## orthorhombic (Pca2_1) Hf$_{0.5}$Zr$_{0.5}$O$_2$(001) ferroelectric capacitor with Ti-terminated TiN(111) electrodes at zero bias, monodomain ordered-alloy film 8 cation layers thick, rock-salt TiN strained into registry with it, atomically sharp interfaces, cubic fluorite taken as zero polarization, N added to the top interface at 1/2 per outermost cation, P$_{up}$ state (toward the top electrode)
PBEsol on r2SCAN+rVV10 geometries results
remark: the same calculation in HSE06 missed its lab check; a band edge is near the Fermi level in r2SCAN+rVV10, so carriers may spill into the film
conduction-band offset from the electrode Fermi level (P away from the interface): 0.68 eV
electron Schottky barrier height with polarization pointing toward the interface: 0.29 eV
hole Schottky barrier height with polarization pointing away from the interface: 3.33 eV
hole barrier height for polarization directed toward the interface: 3.72 eV

## shorted FeCAP made of (001)-oriented Pca21 Hf$_{0.5}$Zr$_{0.5}$O$_2$ and W(110) electrodes, single-domain ordered alloy film of 8 cation planes, atomically sharp contacts to bcc tungsten strained to match it, P with respect to cubic fluorite, 1/2 additional hydrogen per outermost cation at the upper contact, polarized toward that contact
PBEsol with a finer k-mesh on r2SCAN+rVV10 geometries results
remark: the same calculation in HSE06 missed its lab check
conduction-band offset from the electrode Fermi level (P away from the interface): 1.38 eV
electron Schottky barrier height with polarization pointing toward the interface: 1.50 eV
hole Schottky barrier height with polarization pointing away from the interface: 2.67 eV
hole barrier height for polarization directed toward the interface: 2.55 eV

## a shorted capacitor of tetragonal (P4mm) PbTiO3 (001) between SrO-ended SrRuO3(001) electrodes, 17 cation planes thick, ending in TiO2, cubic perovskite SrRuO3 strained to fit the film, abrupt single-domain model, with Sn in place of all the outermost cations at its top interface, polarized away from the top interface
PBEsol with a finer k-mesh on r2SCAN+rVV10 geometries results
remark: the same calculation in HSE06 missed its lab check; sensitive to spin; carriers spilled into the film in r2SCAN+rVV10, so barriers and fields reflect a pinned band edge, not the interface
conduction-band offset from the electrode Fermi level (P away from the interface): 1.00 eV
electron Schottky barrier height with polarization pointing toward the interface: -0.16 eV
hole Schottky barrier height with polarization pointing away from the interface: 0.61 eV
hole barrier height for polarization directed toward the interface: 1.77 eV

## (001)-oriented SrRuO$_3$/P4mm-BaTiO$_3$/SrRuO$_3$ heterostructure with SrO-terminated electrodes under short-circuit boundary conditions, film: 17 cation layers, termination: TiO$_2$, biaxial strain: -3%, electrodes: SrRuO$_3$ (cubic perovskite) strained to the film, model: abrupt single-domain
RPBE on r2SCAN+rVV10 geometries results
remark: the same calculation in HSE06 missed its lab check; sensitive to spin; carriers spilled into the film in r2SCAN+rVV10, so barriers and fields reflect a pinned band edge, not the interface
conduction-band offset from the electrode Fermi level (P away from the interface): 1.17 eV
electron Schottky barrier height with polarization pointing toward the interface: -0.16 eV
hole Schottky barrier height with polarization pointing away from the interface: 0.79 eV
hole barrier height for polarization directed toward the interface: 2.11 eV

## a shorted capacitor of polar (Pca21) ZrO2 (111) between N-ended WN(0001) electrodes, 6 cation planes thick, NiAs-type WN strained to fit the film, abrupt single-domain model, polarization counted from cubic fluorite
HSE06 band edges on the r2SCAN+rVV10 line-up results
remark: this method missed its lab check; an electrode reconstructed
conduction-band offset from the electrode Fermi level (P away from the interface): 4.06 eV
electron Schottky barrier height with polarization pointing toward the interface: 3.15 eV
hole Schottky barrier height with polarization pointing away from the interface: 1.37 eV
hole barrier height for polarization directed toward the interface: 2.29 eV

## tetragonal P4mm BaTiO$_3$(001) ferroelectric capacitor with Cr(001) electrodes under short-circuit boundary conditions, 16 cation planes thick, ending in TiO2 below and BaO above, bcc Cr strained to fit the film, single domain, polarized away from the top interface
LDA on r2SCAN+rVV10 geometries results
remark: the same calculation in HSE06 missed its lab check; an interface reacted; carriers spilled into the film in r2SCAN+rVV10, so barriers and fields reflect a pinned band edge, not the interface
conduction-band offset from the electrode Fermi level (P away from the interface): -0.47 eV
electron Schottky barrier height with polarization pointing toward the interface: -0.02 eV
hole Schottky barrier height with polarization pointing away from the interface: 2.26 eV
hole barrier height for polarization directed toward the interface: 1.81 eV

## shorted parallel-plate capacitor made of (0001)-oriented WZ AlN and (001)-oriented, nickel-terminated NiAl electrodes, single-domain film of 8 cation layers, abrupt interfaces, CsCl-type NiAl coherently strained to the film
HSE06 band edges on the r2SCAN+rVV10 line-up results
remark: this method missed its lab check; the electrode is strained by up to 6.0%
conduction-band offset from the electrode Fermi level (P away from the interface): 3.50 eV
electron Schottky barrier height with polarization pointing toward the interface: 2.90 eV
hole Schottky barrier height with polarization pointing away from the interface: 2.16 eV
hole barrier height for polarization directed toward the interface: 2.75 eV

## shorted FeCAP made of (001)-oriented Pca21 Hf$_{0.5}$Zr$_{0.5}$O$_2$ and Mo(110) electrodes, 8 cation monolayers of ordered alloy, misfit taken up by straining the bcc Mo, abrupt interfaces, no domain walls, 1/2 ML of H added at the top interface (ML = one per outermost cation), downward polarization referred to cubic fluorite
RPBE on r2SCAN+rVV10 geometries results
remark: the same calculation in HSE06 missed its lab check
conduction-band offset from the electrode Fermi level (P away from the interface): 1.39 eV
electron Schottky barrier height with polarization pointing toward the interface: 1.24 eV
hole Schottky barrier height with polarization pointing away from the interface: 2.76 eV
hole barrier height for polarization directed toward the interface: 2.91 eV

## a shorted capacitor of wurtzite Al0.67Sc0.33N (0001) between Pt(001) electrodes, 8 cation planes thick, ordered alloy with zigzag chains of the rarer cation, fcc Pt strained to fit the film, abrupt single-domain model
PBEsol on r2SCAN+rVV10 geometries results
remark: the same calculation in HSE06 missed its lab check; the electrode is strained by up to 5.8%
conduction-band offset from the electrode Fermi level (P away from the interface): 1.51 eV
electron Schottky barrier height with polarization pointing toward the interface: 1.70 eV
hole Schottky barrier height with polarization pointing away from the interface: 1.19 eV
hole barrier height for polarization directed toward the interface: 1.00 eV

## a shorted capacitor of wurtzite Al0.67Sc0.33N (0001) between N-ended TaN(111) electrodes, 8 cation planes thick, ordered alloy with zigzag chains of the rarer cation, rock-salt TaN strained to fit the film, abrupt single-domain model
TASK on r2SCAN+rVV10 geometries results
remark: the same calculation in HSE06 missed its lab check; the electrode is strained by up to 5.4%; an electrode reconstructed
conduction-band offset from the electrode Fermi level (P away from the interface): 1.64 eV
electron Schottky barrier height with polarization pointing toward the interface: 1.65 eV
hole Schottky barrier height with polarization pointing away from the interface: 2.34 eV
hole barrier height for polarization directed toward the interface: 2.33 eV

## shorted parallel-plate capacitor made of (0001)-oriented WZ Al$_{0.67}$Sc$_{0.33}$N and (001)-oriented, aluminum-terminated RhAl electrodes, 8 cation monolayers, alloy ordered with zigzag chains of the minor cation, misfit taken up by straining the CsCl-type RhAl, atomically abrupt interfaces, no domain walls
RPBE on r2SCAN+rVV10 geometries results
remark: the same calculation in HSE06 missed its lab check; the electrode is strained by up to 5.3%
conduction-band offset from the electrode Fermi level (P away from the interface): 0.35 eV
electron Schottky barrier height with polarization pointing toward the interface: 1.37 eV
hole Schottky barrier height with polarization pointing away from the interface: 2.75 eV
hole barrier height for polarization directed toward the interface: 1.72 eV

## shorted capacitor of wurtzite Al0.67Sc0.33N (0001) on Ti-ended TiN(111) and under Al(111), 8 cation planes thick, ordered alloy with zigzag chains of the rarer cation, rock-salt TiN and fcc Al strained to fit the film, abrupt single-domain model, polarized toward the top interface
LDA on r2SCAN+rVV10 geometries results
remark: the same calculation in HSE06 missed its lab check; the bottom electrode is strained by up to 5.6%
conduction-band offset from the electrode Fermi level (P away from the interface): 0.44 eV
electron Schottky barrier height with polarization pointing toward the interface: 0.77 eV
hole Schottky barrier height with polarization pointing away from the interface: 2.34 eV
hole barrier height for polarization directed toward the interface: 2.01 eV

## shorted FeCAP made of (111)-oriented Pca21 Hf$_{0.5}$Zr$_{0.5}$O$_2$ and Ru(0001) electrodes, 6 cation layers, ordered alloy, hcp Ru strained to match the film, abrupt interfaces, single domain, P referenced to cubic fluorite, 1/2 extra O per outermost cation at the top interface, P pointing toward that interface
LDA on r2SCAN+rVV10 geometries results
remark: the same calculation in HSE06 missed its lab check
conduction-band offset from the electrode Fermi level (P away from the interface): 1.57 eV
electron Schottky barrier height with polarization pointing toward the interface: 2.06 eV
hole Schottky barrier height with polarization pointing away from the interface: 2.41 eV
hole barrier height for polarization directed toward the interface: 1.93 eV

## short-circuited Hf/wz-Al$_{0.67}$Sc$_{0.33}$N/Hf heterostructure with all layers (0001)-oriented, single-domain film 8 cation planes thick, less abundant cation ordered in zigzag chains, hexagonal close-packed hafnium strained to match the film
PBEsol in Quantum ESPRESSO on r2SCAN+rVV10 geometries results
remark: the same calculation in HSE06 missed its lab check; an interface reacted; a band edge is near the Fermi level in r2SCAN+rVV10, so carriers may spill into the film
conduction-band offset from the electrode Fermi level (P away from the interface): -0.01 eV
electron Schottky barrier height with polarization pointing toward the interface: 0.67 eV
hole Schottky barrier height with polarization pointing away from the interface: 2.73 eV
hole barrier height for polarization directed toward the interface: 2.05 eV

## a shorted capacitor of polar (Pca21) HfO2 (001) between B-ended ZrB2(0001) electrodes, 8 cation planes thick, AlB2-type ZrB2 strained to fit the film, abrupt single-domain model, polarization counted from cubic fluorite
HSE06 band edges on the r2SCAN+rVV10 line-up results
remark: this method missed its lab check
conduction-band offset from the electrode Fermi level (P away from the interface): 2.87 eV
electron Schottky barrier height with polarization pointing toward the interface: 3.60 eV
hole Schottky barrier height with polarization pointing away from the interface: 3.38 eV
hole barrier height for polarization directed toward the interface: 2.65 eV

## a shorted capacitor of polar (Pca21) HfO2 (001) between CoAl(110) electrodes, 8 cation planes thick, CsCl-type CoAl strained to fit the film, abrupt single-domain model, polarization counted from cubic fluorite
LDA on r2SCAN+rVV10 geometries results
remark: the same calculation in HSE06 missed its lab check; the electrode is strained by up to 7.3%
conduction-band offset from the electrode Fermi level (P away from the interface): 1.41 eV
electron Schottky barrier height with polarization pointing toward the interface: 2.25 eV
hole Schottky barrier height with polarization pointing away from the interface: 2.96 eV
hole barrier height for polarization directed toward the interface: 2.12 eV